Computed values

Within PBEsol, neutral H at an interstitial site (H<sub>i</sub>) in ZrCuSiP (P4/nmm) (32 atoms per supercell) is found to have a maximum atomic displacement in the host lattice of 0.142 Å.
Experimentally, CdO (Fm-3m) has a mean surface energy of 0.5 J/m² (rough surface enthalpy from heat of dissolution of powder, heat of solution calorimetry). The (110) face of CdO (Fm-3m) (thickness t = 15.2 Å) was studied in SevenNet-l3i5 (machine-learned potential), where its surface energy γ equals 1.14 J m⁻².
Within optB88-vdW, a two-dimensional structure of α-HfNBr (2 monolayers) is found to have an ionization potential of 6.17 eV.
Ti replacing Ta (TiTa) in ordered Ta<sub>0.5</sub>Nb<sub>0.5</sub>N (Pmc2<sub>1</sub>) (dopant: Ti, 12.5%) was studied in PBE, where its lattice parameter along the a axis equals 3.215 Å, its cell length b equals 5.696 Å, its cell length c equals 5.675 Å, its average of the 4 shortest interatomic distances from the doping site equals 2.070 Å and its atomic volume change ΔΩ/Ω<sub>0</sub> equals -0.238 %.
Within optB88-vdW, Ag on a lattice site (AgSc) in fcc Sc (on 1 of 27 sublattice sites) (remark: doubtful: the k-mesh, or the interpolation on it, may be too coarse) is found to have a mean density of states in a window of roughly ±0.4 eV centred on E<sub>F</sub> of 1.763 states/eV per atom.
The (110) face of chalcopyrite CuTlSe<sub>2</sub> (thickness t = 4.1 Å) was studied in HSEsol, where its calculated lowest direct bandgap equals 0.903 eV.
Within LDA, the (100) face of Ti<sub>5</sub>VN<sub>6</sub> (C2/m) (thickness t = 18.8 Å) is found to have a vacuum work function of 3.40 eV.
ordered Cd<sub>0.75</sub>Hg<sub>0.25</sub>Te (P-43m) was studied in Stillinger-Weber (force field), where its θ<sub>D</sub>^el equals 174.5 K.
Within PBEsol, neutral H at an interstitial site (H<sub>i</sub>) in cubic K<sub>2</sub>SiF<sub>6</sub> (Fm-3m) (36-atom supercell, elemental reference states) is found to have a defect formation enthalpy ΔH<sub>f</sub> of 2.52 eV.
The (11-20) surface of MgCd3Te4 (R3m) (9.2 Å film) was studied in LDA (remark: doubtful: it includes the strain energy of another functional's geometry), where its surface energy γ equals 0.40 J m⁻².
MgCd<sub>2</sub>Zn<sub>3</sub>O<sub>6</sub> (Cm) was studied in PBE, where its E<sub>f</sub> equals -1.45 eV atom⁻¹.
AlIn<sub>2</sub>BN<sub>4</sub> (Cm) was studied in PBE, where its V/N equals 11.7 Å3/atom.
Within r²SCAN, the (11-20) face of In<sub>3</sub>NP<sub>2</sub> (P3m1) (thickness t = 7.9 Å) is found to have a calculated lowest direct bandgap of 1.043 eV.
Within PBE, a sheet of In2Sb2Te3Se3 is found to have a mean NN distance of 2.833 Å, a distance between the outermost atomic planes of 7.322 Å, a lattice parameter along the a axis of 4.158 Å, a cell length b of 7.201 Å, a mean bond length at the Te site for 3-fold coordination of 2.975 Å and a mean bond length at the Se site for 3-fold coordination of 2.840 Å.
Within r²SCAN, the (11-20) face of wurtzite InN (thickness t = 3.6 Å) is found to have a surface energy γ of 1.30 J m⁻².
A neutral Sb-site vacancy (VSb) in CuPt-type GaAs<sub>0.5</sub>Sb<sub>0.5</sub> (28-atom supercell, elemental reference states) was studied in PBE (remark: doubtful: it includes the strain energy of another functional's geometry), where its defect formation enthalpy ΔH<sub>f</sub> equals 1.65 eV.
Within LDA, a two-dimensional structure of hexagonal graphite (C) (layer number N = 1) is found to have an energy of cleavage of 0.19 J m⁻².
Within HSE06@PBE, the (11-20) face of InAlPAs (P3m1) (thickness t = 10.3 Å) is found to have an ionization potential of 5.59 eV.
Within SevenNet-0 (machine-learned potential), Sr2ZrTiO6 (I4/m) is found to have a mixing enthalpy with respect to I4/mcm SrTiO<sub>3</sub> and I4/mcm SrZrO<sub>3</sub> of 8.324 meV atom⁻¹.
Within rigid-ion Morse (force field), the (11-20) surface of MgZnO2 (P3m1) (6.6 Å film) is found to have a surface energy γ of 1.27 J m⁻².
Within HSE06@PBE, N replacing O (NO) (site 3 of 3) in Li<sub>3</sub>AsO<sub>4</sub> (Pmn2<sub>1</sub>) (on 1 of 16 sublattice sites) is found to have a calculated HOMO-LUMO energy gap ΔE<sub>HL</sub> of 2.590 eV, a total magnetization of the cell of 1 μB and a maximum spin magnetic moment on a single atom of 0.287 μB.
Ge<sub>2</sub>HfSi<sub>3</sub>N<sub>8</sub> (Pm) was studied in PBE (remark: doubtful: it includes the strain energy of another functional's geometry), where its mixing enthalpy with respect to P21/m GeSi<sub>2</sub>N<sub>4</sub> and P21/m GeHf<sub>2</sub>N<sub>4</sub> equals 89.02 meV atom⁻¹.
The (001) face of FeSi-type RuGe (thickness t = 4.9 Å) was studied in PBE, where its surface energy γ equals 1.27 J m⁻².
A neutral Ga-site vacancy (VGa) (site 2 of 3) in ordered In<sub>0.25</sub>Ga<sub>0.75</sub>S (P3m1) (32 atoms per supercell) was studied in r²SCAN+D3(BJ), where its total magnetization of the cell equals 1 μB and its maximum spin magnetic moment on a single atom equals 0.093 μB.